{"formula": "Pd3NiRu4Si4", "sg": "I-42m", "xc": "GGA-PBEsol", "density ρ [g/cm³]": 9.237, "average nearest-neighbor distance [angstrom]": 2.351, "lattice constant a [angstrom]": 5.086, "unit cell dimension c [angstrom]": 12.43, "mean distance between the Ru site and its first-shell neighbors [angstrom]": 2.297}